First-principles data

Cd–Te pair (neutral atoms, isolated), lowest electronic state found, relative to the separate atoms | scalar-relativistic r²SCAN (remark: not checked against measurements) | two-body interaction energy at 0.35 Å separation: 9257.5 eV | two-body interaction energy at 0.4 Å separation: 6438.1 eV | two-body interaction energy at 0.45 Å separation: 4677.4 eV | two-body interaction energy at 0.5 Å separation: 3479.4 eV | two-body interaction energy at 0.6 Å separation: 1977.2 eV | two-body interaction energy at 0.7 Å separation: 1148.3 eV
gaseous HfCp2(NH2), name: amidobis(cyclopentadienyl)hafnium | B2GP-PLYP-D3(BJ)//ωB97X-D3(BJ) (remark: not checked against measurements) | first vertical ionization energy: 5.27 eV | first adiabatic ionization energy: 5.26 eV
gaseous Mo(CNMe)⁺, sextet, cation of: (methyl isocyanide)molybdenum | ωB97X-D3(BJ) | central atom–ligand distance d(Mo–C): 2.160 Å
zincblende SiC, Pt_C, neutral | HSE06 (partly with r²SCAN force constants) + T-matrix (remark: not checked against measurements; from a small supercell, whose images affect the defect strongly) | frequency of resonant phonon scattering: 3.2 THz
Al (space group No. 225), Ru_Al-N_i pair, 108-site supercell, 2.13 Å apart, sharing no host neighbours, N beside 3 Al | RPBE on rescaled r²SCAN geometries (remark: not checked against measurements; takes r2SCAN's k-mesh correction, which is too large for this functional) | binding energy (positive for attraction): -0.735 eV
bare Ru(0001), HfCl4 adsorbed on a full inhibitor layer of 1-hexyne (bound by BuCCH → C6H9* + ½ H2; 6.3 per nm²), less one molecule per cell,, 1.57 nm² cell, gas at 10 Pa | transition-state theory on optB88-vdW//r²SCAN+rVV10 (remark: not checked against measurements; with estimated vibrations) | log10 θeq of the intact molecule at 250 °C, neglecting reactions: -8.7
(101) surface of α-cristobalite SiO2 with 4.9 NH2 groups per nm², band of the scissor of CH2 bonded to C and N (mixed with the antisymmetric deformation of CH3 bonded to N; antisymmetric deformation of CH3 bonded to C; 2 modes per cell) at the reacting site after the step N-H* + Hf(NEtMe)4 → N-Hf(NEtMe)3* + HNEtMe, 1.6 nm² cell | rev-vdW-DF2 (remark: not checked against measurements; one of several forms of this termination; the product may have lower forms) | IR intensity per cell with the field normal to the surface: 2.8 km/mol
second transition state for Si–O bond breaking in SiO2 wet etching by aqueous F⁻ (cluster model Si(OH)3-OSiH3), no further explicit waters, etchant at 1 mol/L, associative path; at this point: Si-O breaks | ωB97M-V/SMD//B3LYP-D4 | Wiberg bond order between the central Si and the leaving O: 0.13 | charge of the central Si in Knizia's intrinsic atomic orbital scheme: 1.98 e | intrinsic atomic orbital (IAO) charge of the departing oxygen: -1.13 e
polar orthorhombic HfO2 (space group No. 29), N_O–V_O, charge 0, spin 1/2, on the O site with 3 Hf at a mean 2.10 Å and the O site with 4 Hf at a mean 2.18 Å, about C1 symmetry, nucleus: Hf with 5 O at 2.08 to 2.19 Å and 1 N at 2.12 Å, 3.92 Å from the atom with the most spin | HSE06 (remark: hardly checked against measurements for such a metal; the electron may be partly the host's own; the orbital term is left out, and may be large; the isotropic part lacks core polarization) | ¹⁷⁷Hf A-tensor eigenvalue of smallest magnitude: 49.8 MHz | ¹⁷⁷Hf A-tensor eigenvalue of intermediate magnitude: 51.7 MHz | ¹⁷⁷Hf A-tensor eigenvalue of largest magnitude: 71.4 MHz
Hf0.5Zr0.5O2 in space group Pca2₁ (No. 29), stress-free, one quasi-random Hf16Zr16O64 cell, single domain, axis 1 the long one and 3 along the polarization as counted from fluorite | PBEsol (remark: not checked against measurements) | C44: 87 GPa | C55: 89 GPa | C66: 128 GPa
wurtzite GaN (space group No. 186), Na_Ga, net spin 1 μB at charge -1 and 0 μB at charge -2 | DD-r²SCAN (remark: such values missed their lab check) | vertical transition energy for radiative electron capture, initial charge state -1: 1.49 eV | vertical electron photoionization energy of the defect in charge state -2: 2.71 eV | vertical emission energy for radiative hole capture at charge state -2: 0.98 eV | vertical valence-band-to-defect transition energy, initial charge -1: 2.20 eV
gas-phase ion-pair formation e⁻ + CH2SiMe3 → CH3Si(CH2)CH3⁺ + CH3⁻ + e⁻, parent molecule: trimethylsilylmethyl radical | CCSD(T)//ωB97X-D3(BJ) (remark: not checked against measurements) | thermochemical threshold at 0 K: 10.02 eV